Simulation summary

At the DD-PBE0 on HSE06 geometries level, Ti on Zr's site next to a vacancy of O in monoclinic ZrO2 [P21/c] (charge -1, spin 1/2, on the O site with 3 Zr at a mean 2.09 Å, about C1 symmetry, nucleus: Zr with 6 O at 2.04 to 2.29 Å, 3.36 Å from the atom with the most spin) (remark: hardly checked against measurements for such a metal; the isotropic part lacks core polarization) shows a Zr-91 spin-dipolar hyperfine constant A_dip (A∥ = A_iso + 2A_dip) of -2.15 MHz.

According to r2SCAN on HSE06 geometries, an Y_{Zr}-Sc_{Hf} pair in ordered Hf₀.₅Zr₀.₅O₂ [Pc, No. 7] (polar orthorhombic phase, Hf and Zr in alternate (001) planes, charge -1, spin 1/2, about C1 symmetry, nucleus: Zr with 7 O at 1.99 to 2.27 Å, 3.13 Å from the atom with the most spin) (remark: this charge is never the stable one; the isotropic part lacks core polarization; in a test radical the isotropic part was over 25% off the all-electron value) has a Zr-91 spin-dipolar hyperfine constant A_dip (A∥ = A_iso + 2A_dip) of -0.28 MHz.